Task: estimate the r²SCAN result for the L1_2 Al3Sc(111)/N/L1_2 Al3Sc(111) junction with 3.5 N atoms/nm² (stack order from bottom to top, close-packed directions parallel, twin-related electrodes) (remark: an idealized interface).
Answer: average net charge of the interlayer's nitrogen atoms from Bader partitioning -2.60 e, minimum N-Al internuclear distance 1.99 Å and minimum N-Sc internuclear distance 2.15 Å

Q: What does r²SCAN give for the C11b MoSi2(110) / about 10 Å of melt-quenched TaN / C11b MoSi2(110) junction (the lowest in energy of 3 small samples, listed from the bottom up, close-packed rows parallel) (remark: a learned potential made the glass)?
A: The average net charge of the interlayer's nitrogen atoms from Bader partitioning is -1.70 e and the average net charge of the interlayer's tantalum atoms from Bader partitioning is 1.76 e.

Task: estimate the r²SCAN result for the fcc Ir(111) / about 10 Å of melt-quenched TaN / fcc Ir(111) junction (the lowest in energy of 3 small samples, listed from the bottom up, close-packed rows parallel, the two leads aligned) (remark: a learned potential made the glass; the film is partly ordered).
Answer: average net charge of the interlayer's nitrogen atoms from Bader partitioning -1.63 e and average net charge of the interlayer's tantalum atoms from Bader partitioning 1.96 e

Q: What does r²SCAN give for a junction of two fcc Rh(111) electrodes with 12.4 N atoms per nm² between them (stack order from bottom to top, close-packed directions parallel, twin-related electrodes) (remark: an idealized interface)?
A: The average net charge of the interlayer's nitrogen atoms from Bader partitioning is -0.81 e and the minimum N-Rh internuclear distance is 1.91 Å.

Q: What does r²SCAN give for the Ru/a-TaN/Ru junction with an approximately 15 Å film of melt-quenched TaN between hcp Ru(0001) slabs (best of 3 small samples by total energy, bottom/middle/top order, close-packed rows ∥ close-packed rows) (remark: a learned potential made the glass)?
A: The average net charge of the interlayer's nitrogen atoms from Bader partitioning is -1.66 e and the average net charge of the interlayer's tantalum atoms from Bader partitioning is 1.74 e.

Task: estimate the r²SCAN result for the fcc-Cu(111)/hcp-Ru(0001) interface at an interfacial N coverage of 6.8 atoms nm⁻² (bottom-up sequence, lattice matching 13:12 (surface cells), largest strain 1.4%, in-plane rotation of close-packed rows 16° per successive crystal) (remark: an idealized interface).
Answer: average net charge of the interlayer's nitrogen atoms from Bader partitioning -1.08 e, minimum N-Cu internuclear distance 1.86 Å and minimum N-Ru internuclear distance 1.91 Å

Task: estimate the r²SCAN result for N at 7.9 atoms per nm² sandwiched by CsCl-type IrAl(110) on either side (stacking from bottom to top, close-packed rows parallel) (remark: an idealized interface; a lower structure may exist).
Answer: average net charge of the interlayer's nitrogen atoms from Bader partitioning -2.07 e, minimum N-Al internuclear distance 1.86 Å and minimum N-Ir internuclear distance 2.07 Å

Q: What does r²SCAN give for the interface between two Si-terminated fluorite CoSi2(111) slabs with 8.2 interfacial N atoms per nm² (stack order from bottom to top, close-packed directions parallel, twin-related electrodes) (remark: an idealized interface; a lower structure may exist)?
A: The average net charge of the interlayer's nitrogen atoms from Bader partitioning is -2.46 e, the minimum N-Si internuclear distance is 1.73 Å and the minimum N-Co internuclear distance is 3.01 Å.